Within DD-r2SCAN, a substitutional platinum impurity paired with a substitutional gallium impurity in diamond cubic silicon in #227 (total spin moment of 0 μB in the +1 charge state and 1 μB in the 0 charge state) (remark: such values missed their lab check) is found to have a vertical emission energy if radiative (electron capture at charge +1) of 0.60 eV, a vertical photoionization energy (electron release from charge 0) of 0.86 eV, a vertical emission energy if radiative (hole capture at charge 0) of 0.29 eV and a vertical photoionization energy (hole release from charge +1) of 0.55 eV.
A C atom (bonded to 2 H, C and Al; one of 3 alike) of intact adsorbed AlEt3 on amorphous InGaZnO4 with 6.9 OH per nm² (coverage 0.86 per nm²) was studied in HSE06 ΔSCF on r2SCAN+rVV10 geometries (remark: its lab check passed, but had no case like this; one small patch, and a learned potential made the glass; the surface is metastable, as it has a lower form; at best metastable, as a reacted form is lower), where its core-level C 1s binding energy (from the vacuum level of the adsorbate-free surface, calibrated to one measured line) equals 287.91 eV.